Simulation summary

1. NbSi<sub>2</sub>CGe<sub>2</sub> (P3m1): PET-MAD-S 1.6 (machine-learned potential) elastic stiffness coefficient c<sub>11</sub> 106.4 GPa, elastic stiffness coefficient c<sub>12</sub> 108.7 GPa, elastic stiffness coefficient c<sub>13</sub> 124.1 GPa, elastic stiffness coefficient c<sub>33</sub> 243.9 GPa, elastic stiffness coefficient c<sub>44</sub> -93.96 GPa